First-principles data

Formula & Symmetry & Method & Tc (isotropic Migdal–Eliashberg) [K] \\
\hline
SmNi2As2 & P4/nmm & isotropic Eliashberg theory in PBEsol & 0.2 \\
Sr10Sb4O3 & I4/mmm & isotropic Eliashberg theory in PBEsol & 0.1 \\
Ga3Cu & Immm & isotropic Eliashberg theory in r2SCAN & 2.1 \\
Cd5Ag & Cm & isotropic Eliashberg theory in r2SCAN & 0.0 \\